Simulation summary

SiH3OC(CH3)(CHC(CH3)(O)) adsorbed on Mo(321) by rev-vdW-DF2 (remark: a lower, chelated state may have been missed; some starts fell apart, so it may be short-lived) → d_min(C–Mo), adsorbate C to surface Mo 2.34 angstrom, d_min(O–Mo), adsorbate O to surface Mo 1.95 angstrom, d_min(Si–Mo), adsorbate Si to surface Mo 2.48 angstrom, d_min(H–Mo), adsorbate H to surface Mo 1.81 angstrom, maximum C-C bond length within the adsorbate 1.51 angstrom, length of the longest C-O bond within the adsorbed species 1.40 angstrom
niobium antimonide (Nb₅Sb₄) in I4/m, no. 87, relaxed using the r2SCAN functional by HSE06 + Boltzmann transport with a constant mean free path (remark: not checked against measurements) → transverse orbital magnetoresistance Δρ/ρ at Bλ = 100 T nm (averaged over three axes) 3.7 %, transverse orbital magnetoresistance Δρ/ρ at Bλ = 1000 T nm (averaged over three axes) 93 %, longitudinal orbital magnetoresistance Δρ/ρ at Bℓ = 100 T nm, averaged over three axes 3.0 %, longitudinal orbital magnetoresistance Δρ/ρ at Bℓ = 1000 T nm, averaged over three axes 58 %
vacuum-separated HfO₂ (011) slab containing 8 cation planes and constructed from the non-centrosymmetric orthorhombic structure (space group Pca2_1), bulk P ∥ c, 1 × [substitutional N_O on the +P face, H⁺(ads) on the −P face] per 37 Å² cell by LDA on r2SCAN+rVV10 geometries (remark: not checked against measurements; rough, as the bare film leaves this phase) → energy change ΔE on adding charges to the faces of the bare film by uptake of NH₃ and loss of H₂O (per pair, negative when favoured) 1.888 eV
Zr₅AlPb₃ intermetallic in P6₃/mcm, no. 193, relaxed using the r2SCAN functional by LAK + Boltzmann transport with a constant mean free path (remark: the same calculation in r2SCAN missed its lab check; the mean Hall coefficient's sign depends on the scattering that is assumed; so anisotropic that a polycrystal's value can lie far from the mean) → weak-field ordinary Hall coefficient at 295 K with the magnetic field along the a axis -2.59 ×10⁻¹⁰ m³/C, ordinary weak-field Hall coefficient at 295 K with the field along the c axis (negative for electron-like carriers) 1.76 ×10⁻¹⁰ m³/C, direction-averaged ordinary low-field Hall coefficient R_H at 295 K (negative for electrons) -1.14 ×10⁻¹⁰ m³/C
alpha-aluminium oxide, Ga incorporated on the Al sublattice, total magnetization (μB): 0 for q = 0, 1 for q = -1 by HISS (remark: one charge is never the lowest (negative U); such values missed their lab check) → vertical optical ionization energy, electron to the conduction band, initial charge state -1 3.01 eV, photon energy of vertical emission on hole capture at charge -1, if radiative 6.43 eV
the gas-phase dissociative ionization e⁻ + GaH2Et → GaH2⁺ + C2H5 + 2 e⁻ by ωB97M-V//ωB97X-D3(BJ) (remark: not checked against measurements) → 0 K thermochemical threshold energy 9.95 eV
gas-phase reaction GeF4 → GeF3 + F by r2SCAN-D4//PBE0-D3(BJ) → bond dissociation enthalpy, ΔH_298 505.4 kJ mol⁻¹
GaN (gallium(III) nitride), O at an interstitial site, q = -2, without phonon-carrier scattering, orientational average by HSE06 (partly with r2SCAN force constants) + T-matrix and Boltzmann transport (remark: the same calculation in r2SCAN missed its lab check on dopants that give free carriers; the defect's scattering is probably a little low) → k_L (300 K, defect conc. 1e17 cm⁻³) 238 W/(m·K), phonon heat conductivity for 1 × 10¹⁸ defects per cubic centimetre at room temperature 233 W/(m·K), phononic thermal conductivity at room temperature with 1 × 10¹⁹ defects per cubic centimetre 198 W/(m·K), κ_L at room temperature with 1 × 10²⁰ defects/cm³ 102 W/(m·K), κ_L at room temperature with 1 × 10²¹ defects/cm³ 34.2 W/(m·K)
LaF3(0001), reaction La* + 3 F* + THF(g) → La vacancy + LaF3(THF)(g) at a top La atom (originally bonded to 9 F), 1.33 nm² cell by HSE06-D3(BJ)//r2SCAN+rVV10 (remark: not checked against measurements) → overall reaction energy per atom removed 4.85 eV
gaseous Nb(OEt)3, name: triethoxoniobium by PBE0-D3(BJ)//ωB97X-D3(BJ) (remark: not checked against measurements; the ion is at best metastable) → adiabatic electron affinity 0.11 eV, vertical detachment energy of the anion 0.30 eV
amorphous InGaZnO4 of low density (5.53 g/cm³), O atom (bonded to 2 In and 1 Ga at 1.85 to 2.12 Å), defect-free, quenched sample 1 by LAK on r2SCAN geometries (remark: such values missed their lab check; a learned potential made the glass) → ¹⁷O quadrupole coupling C_Q (eQV_zz/h) 5.97 MHz
GaEt3 adsorbed on bare anatase TiO2(101), coverage 0.86 per nm², intact by r2SCAN+rVV10 → d_min(Ga_ads-O_surf) 2.14 angstrom, largest change in Ga-C bond length on adsorption 0.041 angstrom, largest change in C-H bond length on adsorption 0.014 angstrom
a-Si₃N₄ surface at coverages of 4.3 nm⁻² for NH₂ and 4.3 nm⁻² for NH, surface N atom (bonded to 2 H and Si, and to C of the adsorbate; 1.1 Å below the adsorbate-free surface's top heavy atom) beside reacted benzaldehyde (inserted into a surface Si-N bond), areal coverage of 0.86 per square nanometer by PBEsol ΔSCF on r2SCAN+rVV10 geometries (remark: its lab check passed, but had no case like this; one small patch, and a learned potential made the glass; the surface is metastable, as it has a lower form; other products may be lower) → BE(N 1s) relative to E_vac of the surface prior to adsorption (single-line experimental calibration) 404.22 eV, N 1s chemical shift referenced to the substrate's own N 1s line 3.06 eV
vacuum-separated ZrO₂ (101) slab containing 4 cation planes and constructed from the non-centrosymmetric orthorhombic structure (space group Pca2_1), polar axis [001], coverage of 3 H₂O per 37 Å² on each face, with 1 H⁺ per 37 Å² shifted from the positive face to the negative face by r2SCAN+rVV10 (remark: not checked against measurements) → relative change in interlayer spacing from the bulk value for cation layers 1 and 2 (layer 1 at the positive face of the polarisation) -10.3 %, relative change in interlayer spacing from the bulk value for cation layers 2 and 3 (layer 1 at the positive face of the polarisation) 5.4 %, relative change in interlayer spacing from the bulk value for cation layers 3 and 4 (layer 1 at the positive face of the polarisation) -3.9 %
GaN (P63mc) with O on 6.25% of the N sites (2.7×10²¹ cm⁻³), periodic array of neutral dopants, at the undoped r2SCAN lattice, no spin-orbit coupling by r²SCAN (remark: the same calculation in HSE06 missed its lab check) → shift of the absorption onset to higher energy on filling the rigid bands of the undoped host with as many electrons 2.209 eV, optical mass m_opt of the unperturbed host bands filled to the same electron concentration 0.638 m_e, bare plasma frequency ω_p of the pristine host under rigid-band n-type doping to the same carrier density 2.44 eV
pair of neutral Mn and Kr atoms in vacuum, lowest-energy electronic state found by scalar-relativistic r2SCAN → highest occupied molecular orbital energy at a separation of 2 Å -3.78 eV, highest occupied molecular orbital energy at a separation of 2.2 Å -3.64 eV, highest occupied molecular orbital energy at a separation of 2.4 Å -3.67 eV, highest occupied molecular orbital energy at a separation of 2.6 Å -3.80 eV, highest occupied molecular orbital energy at a separation of 2.8 Å -3.95 eV, highest occupied molecular orbital energy at a separation of 3 Å -4.10 eV
clean Si-Co-Si trilayer-terminated CoSi₂(111), O atom (bonded to 2 H, and to Si of the surface) of intact adsorbed H2O, areal coverage of 0.91 per square nanometer by RPBE ΔSCF on r2SCAN+rVV10 geometries (remark: its lab check passed, but had no case like this) → E_B(O 1s) (E_F = 0, calibrated to one experimental line) 534.02 eV
gaseous IrH(CO)3⁺, doublet, cation of: tricarbonylhydridoiridium by ωB97X-D3(BJ) → lowest Hirshfeld spin population among the carbonyl ligands 0.00, highest spin population of a single coordinated CO from Hirshfeld analysis 0.01
fluorine-on-oxygen substitutional defect in amorphous indium-gallium-zinc oxide (In:Ga:Zn molar ratio of 2:1:2), avg. over sites by r²SCAN (remark: a learned potential made the glass; not checked against measurements) → energy of the oxygen vacancy filling reaction with half a molecule of F₂ (defect charge +2 unfilled and +1 filled, Fermi level at the conduction band minimum, negative if favoured) -4.42 eV
bare C54-TiSi2(001), etch step NF3(g) → 3 F (each on 1 Ti) + N (on 2 Si and 1 Ti) (NF3 breaking its N-F bond), simulation cell with a 1.57 nm² cross-section parallel to the surface by rev-vdW-DF2//r2SCAN+rVV10 (remark: not checked against measurements; other bonds change too; the surface is metastable, as it has a lower form) → reaction energy referenced to the separated reactants -12.70 eV
OH-terminated amorphous WO₃ (4.1 groups/nm², a model for natively oxidized W) compared to OH-terminated amorphous SiO₂ (4.1 groups/nm²), initial uptake of tricarbonyl(trimethylenemethane)ruthenium after the inhibitor butylphosphonic acid (100 Pa; a layer with a one-molecule gap in each cell wherever it stays), precursor gas at 10 Pa by transition-state theory on optB88-vdW//r2SCAN+rVV10 (no better than guessing on published processes) (remark: r2SCAN+rVV10 missed its lab check on sticking probabilities; first steps on ideal surfaces, not a film's selectivity; one patch of a glass that a learned potential made; the reference surface relaxed to a lower form; the slab has a lower form; this approach missed its lab check on selectivity; uptake on SiO2 may be too high; uptake on oxidised W is rough) → log₁₀ of the uptake-rate ratio of oxidized W to SiO₂ at 150 °C 12.6
Fe diffusion along the Σ9 (221)[1-10] symmetric tilt grain boundary in fcc Cu by r²SCAN (remark: this method missed its lab check) → diffusion activation energy along [11̄0], including any defect formation 1.06 eV, diffusion activation energy along [114̄], including any defect formation 1.08 eV, activation energy difference relative to bulk diffusion, along the easiest direction -0.88 eV, minimum Q_gb plus segregation energy, relative to lattice diffusion -0.92 eV
an isolated pair of neutral Ir and Bi atoms, lowest electronic state found, head-on collision, by centre-of-mass energy by scalar-relativistic ωB97M-V (remark: not checked against measurements; lacks spin-orbit coupling, which matters here) → r_min(E = 1 eV) 1.997 angstrom, r_min(E = 3 eV) 1.919 angstrom, r_min(E = 10 eV) 1.770 angstrom, r_min(E = 30 eV) 1.574 angstrom, r_min(E = 100 eV) 1.311 angstrom
an isolated pair of neutral V and Co atoms, lowest electronic state found, the interaction energy over the bare nuclei's repulsion by scalar-relativistic r2SCAN (remark: not checked against measurements) → Coulomb screening function at an internuclear distance of 0.5 Å 0.0602, Coulomb screening function at an internuclear distance of 0.6 Å 0.0363, Coulomb screening function at an internuclear distance of 0.7 Å 0.0226